When BeCdHg2Te4 [I-4] is calculated with r²SCAN, the density is 6.770 g/cm³, the mean distance to the nearest neighbour is 2.609 Å, the lattice constant a is 6.336 Å, the lattice constant c is 12.62 Å, the mean distance from Cd to its 4 nearest neighbours is 2.825 Å and the mean distance from Hg to its 4 nearest neighbours is 2.850 Å. We ran GGA-PBEsol on Ag$_4$Si$_2$TeSe$_5$ [Cm, No. 8] and found that its volume is 24.9 Å³/atom.